Relaxed structures from a DFT study of C at the coherent interface of Cu(111) with two sheets of h-BN

They can include metastable forms and reference structures, such as a clean host or a free molecule. Learned potentials proposed many of the starting structures, and made any amorphous part.

A slab (B24CCu84N24, net moment 2 μB), relaxed in r2SCAN+rVV10 with the first 36 atoms held:
133
Lattice="7.5523 4.3603 0 -7.5523 4.3603 0 0 0 31.69" pbc="T T F"
B -1.234 2.165 9.799
B 1.283 2.165 9.799
N -2.493 2.891 9.792
N 0.024 2.891 9.792
N 2.542 2.891 9.792
B -5.011 4.345 9.799
B -2.493 4.345 9.799
B 0.024 4.345 9.799
B 2.542 4.345 9.799
B 5.059 4.345 9.799
N -6.269 5.071 9.792
N -3.752 5.072 9.792
N -1.234 5.072 9.792
N 1.283 5.072 9.792
N 3.801 5.072 9.792
N 6.318 5.072 9.792
B -3.752 6.525 9.799
B -1.234 6.525 9.799
B 1.283 6.525 9.799
B 3.801 6.525 9.799
N -2.493 7.251 9.792
N 0.024 7.252 9.792
N 2.542 7.252 9.792
B 0.024 8.705 9.799
Cu -2.493 2.891 12.914
Cu 0.024 2.891 12.914
Cu 2.542 2.891 12.914
Cu -6.269 5.071 12.914
Cu -3.752 5.072 12.914
Cu -1.234 5.072 12.914
Cu 1.283 5.072 12.914
Cu 3.801 5.072 12.914
Cu 6.318 5.072 12.914
Cu -2.493 7.251 12.914
Cu 0.024 7.252 12.914
Cu 2.542 7.252 12.914
C -7.528 4.353 4.786
B -1.266 0.733 6.472
N -3.753 2.169 6.514
N -1.238 2.175 6.516
N 1.287 2.174 6.516
B -5.009 2.894 6.511
B -2.496 2.899 6.516
B 0.025 2.897 6.512
B 2.546 2.898 6.516
N -7.528 4.348 6.467
N -5.003 4.349 6.516
N -2.493 4.348 6.521
N 0.025 4.347 6.515
N 2.542 4.348 6.521
N 5.052 4.348 6.516
B -6.237 5.093 6.472
B -3.747 5.076 6.516
B -1.236 5.07 6.516
B 1.285 5.07 6.516
B 3.796 5.076 6.516
N -3.75 6.53 6.514
N -1.238 6.522 6.516
N 1.287 6.522 6.516
B 0.025 7.219 6.473
B -2.495 7.254 6.511
Cu -1.234 2.165 14.948
Cu 1.283 2.165 14.948
Cu -5.011 4.345 14.948
Cu -2.493 4.345 14.948
Cu 0.024 4.345 14.948
Cu 2.542 4.345 14.948
Cu 5.059 4.345 14.948
Cu -3.752 6.525 14.948
Cu -1.234 6.525 14.948
Cu 1.283 6.525 14.948
Cu 3.8 6.525 14.948
Cu 0.024 8.705 14.948
Cu -2.488 1.441 16.999
Cu 0.03 1.441 16.999
Cu -6.264 3.621 16.999
Cu -3.746 3.621 16.999
Cu -1.229 3.622 16.999
Cu 1.288 3.622 16.999
Cu 3.806 3.622 16.999
Cu -5.005 5.802 16.999
Cu -2.488 5.802 16.999
Cu 0.03 5.802 16.999
Cu 2.547 5.802 16.999
Cu -1.229 7.982 16.999
Cu -1.231 0.714 19.056
Cu -5.007 2.894 19.056
Cu -2.489 2.894 19.056
Cu 0.028 2.894 19.056
Cu 2.545 2.894 19.056
Cu -6.266 5.074 19.056
Cu -3.748 5.074 19.056
Cu -1.231 5.074 19.056
Cu 1.287 5.074 19.056
Cu 3.804 5.074 19.056
Cu -2.489 7.254 19.056
Cu 0.028 7.254 19.056
Cu -3.748 2.167 21.113
Cu -1.23 2.167 21.113
Cu 1.287 2.167 21.113
Cu -7.524 4.347 21.113
Cu -5.007 4.347 21.113
Cu -2.489 4.347 21.113
Cu 0.028 4.347 21.113
Cu 2.546 4.347 21.113
Cu 5.063 4.347 21.113
Cu -3.748 6.528 21.113
Cu -1.23 6.528 21.113
Cu 1.287 6.528 21.113
Cu -2.484 1.443 23.164
Cu 0.033 1.444 23.164
Cu -6.26 3.624 23.164
Cu -3.743 3.624 23.164
Cu -1.225 3.624 23.164
Cu 1.292 3.624 23.164
Cu 3.809 3.624 23.164
Cu -5.002 5.804 23.164
Cu -2.484 5.804 23.164
Cu 0.033 5.804 23.164
Cu 2.551 5.804 23.164
Cu -1.225 7.984 23.164
Cu -1.226 0.716 25.203
Cu -5.002 2.896 25.203
Cu -2.485 2.897 25.203
Cu 0.033 2.896 25.203
Cu 2.55 2.896 25.203
Cu -6.261 5.077 25.203
Cu -3.743 5.077 25.203
Cu -1.226 5.077 25.203
Cu 1.291 5.077 25.203
Cu 3.809 5.077 25.203
Cu -2.485 7.257 25.203
Cu 0.033 7.257 25.203
